First-principles data

| compound | symmetry | system | functional | ΔE_RPBE vs. competing-phase mixture [meV atom⁻¹] |
|---|---|---|---|---|
| CsRbHfWB2O9 | P21 | compare: mixture | RPBE against the same mixture | -24 |
| tetragonal NiPd₄In₅ | P4/mmm, tetragonal | compare: mixture | RPBE against the same mixture relaxed again | 32 |
| NiMoN2 | P63/mmc | compare: mixture | RPBE against the same mixture relaxed again | 211 |
| orthorhombic IrOs₂Te₆ | Pnma, orthorhombic | compare: mixture | RPBE against the same mixture relaxed again | 13 |
| Li3UF6 | Cmcm | compare: mixture | RPBE against the same mixture relaxed again | 18 |
| tetragonal LuZrCdTl₅ | P4/mmm, tetragonal | compare: mixture | RPBE against the same mixture relaxed again | 63 |